At the r2SCAN shifted to the HSE06 gap level, SrLaNpO$_6$ in P$\bar{3}$1c shows an ordinary refractive index at 589 nm of 2.17 and a refractive index n$_c$ at 589 nm of 2.07.

At the r2SCAN shifted to the HSE06 gap level, lithium triniobate in Cmcm shows a refractive index for 589 nm light polarised parallel to the a-axis of 2.01, a RI at 589 nm (along b) of 2.02 and a refractive index n$_c$ at 589 nm of 2.11.

At the r2SCAN shifted to the HSE06 gap level, NaTlBaO$_3$ in C2/c shows a RI at 589 nm (almost normal to the bc plane) of 2.09, a n at 589 nm along the indicatrix axis 6° from the crystallographic c axis of 2.14 and a RI at 589 nm (along b) of 2.22.

According to r2SCAN shifted to the HSE06 gap, RbLi2Ga2(BO3)3 in P2/c has a refractive index at 589 nm in a direction 42° from the a axis of 1.57, a RI at 589 nm (along b) of 1.64 and a n at 589 nm along the indicatrix axis 44° from the crystallographic c axis of 1.64.

According to r2SCAN+U shifted to the HSE06 gap, trigonal TlCoSbF₆ in P3 has an ordinary refractive index at 589 nm of 1.73 and a refractive index n$_c$ at 589 nm of 1.67.

At the r2SCAN+rVV10 shifted to the HSE06 gap level, SrB$_2$Br$_8$ in C2/c shows a RI at 589 nm (almost normal to the bc plane) of 1.84, a n at 589 nm along the indicatrix axis 7° from the crystallographic c axis of 1.86 and a RI at 589 nm (along b) of 1.86.

According to r2SCAN+rVV10 shifted to the HSE06 gap, HgIn$_2$Te$_2$Se$_2$ in P1 has a refractive index at 589 nm in a direction 40° from the a axis of 3.31, a n(589 nm) at 43° from the b axis of 3.35 and a n at 589 nm along the indicatrix axis 17° from the crystallographic c axis of 3.59.

At the r2SCAN+rVV10 shifted to the HSE06 gap level, Rb$_3$K$_4$O$_2$I$_3$ in Immm shows a refractive index for 589 nm light polarised parallel to the a-axis of 1.76, a RI at 589 nm (along b) of 1.82 and a refractive index n$_c$ at 589 nm of 1.78.